Formula & System & Functional & Result \\
\hline
tmm adsorbed on Ru(10-15) & tmm: trimethylenemethane & rev-vdW-DF2 & net Bader charge on the adsorbate -0.42 e; work function change on adsorption (one adsorbate per 1.35 nm²) -0.31 eV; highest harmonic wavenumber of the adsorbate 3053 cm-1 \\
Mo(CH$_{2}$CHCH$_{2}$) adsorbate on Mo(321) & - & rev-vdW-DF2 & net Bader charge on the adsorbate -0.78 e; work function change on adsorption (one adsorbate per 1.11 nm²) -0.39 eV; highest harmonic wavenumber of the adsorbate 3065 cm-1 \\